Computed values

At the r²SCAN level, a vacancy of Al in wurtzite AlN in P63mc (charge -3) (remark: such values missed their lab check, which had only other elements) shows an initial-state Al 2p BE shift vs. the perfect crystal (avg. of 3 atoms, 3.0 Å from defect center) of -1.70 eV, an average initial-state Al 2p core-level shift (CLS, binding-energy scale) from pristine bulk for 6 atoms in the shell 3.1 Å from the defect center, lower in value of the shell's 2 environments of -1.75 eV and an initial-state ΔE_B(Al 2p) w.r.t. perfect crystal (avg. of 3 atoms at r = 3.1 Å from defect center, higher-valued of 2 site types at this r) of -1.54 eV.
According to r²SCAN, the Zn_Al–v_O pair in α-Al₂O₃ (q = -1) (remark: such values missed their lab check, which had only other elements) has an initial-state Al 2p core-level binding-energy shift relative to the perfect crystal (single atom 2.2 Å from the defect center, lower value of the 2 inequivalent sites at that distance) of -0.37 eV, an initial-state chemical shift of the aluminum 2p binding energy, referenced to the perfect lattice, for the atom with the higher value of 2 distinct kinds lying 2.2 Å from the centre of the defect of -0.27 eV, a ΔE_B(Al 2p) w.r.t. perfect bulk (initial-state approx., 1 atom, 2.4 Å from defect center) of -0.21 eV, a ΔE_B(Al 2p) w.r.t. perfect bulk (initial-state approx., 1 atom, 3.4 Å from defect center) of -0.87 eV, a ΔE_B(Al 2p) w.r.t. perfect bulk (initial-state approx., 1 atom, 3.8 Å from defect center) of -0.65 eV and a ΔE_B(Al 2p) w.r.t. perfect bulk (initial-state approx., 1 atom, 4.7 Å from defect center) of -0.66 eV.